Computed values

Calculations on an H atom (neighbours Zn at 1.59 Å (which has 3 O), Zn at 1.88 Å (4 O); nearest O at 2.56 and 2.62 Å) at an O vacancy holding one H (charge 0; as H on metal; the missing O was bonded to 4 Zn; nearest metals Zn at 1.9 Å, Zn at 1.9 Å, Zn at 2.2 Å, Zn at 2.7 Å and Zn at 2.9 Å) in amorphous Ga-Zn-O with Ga:Zn = 1:5 with HSE06 on r2SCAN geometries (remark: not checked against measurements; a learned potential made the glass; it may ionize in a larger cell; this form is never the stable one in HSE06) yield a ¹H Fermi contact hyperfine coupling of 50.3 MHz, a principal value of A(¹H) with the smallest magnitude of 46.1 MHz, a second-strongest principal hyperfine coupling to the hydrogen-1 nucleus of 46.4 MHz and a principal ¹H hyperfine coupling constant of greatest magnitude of 58.4 MHz.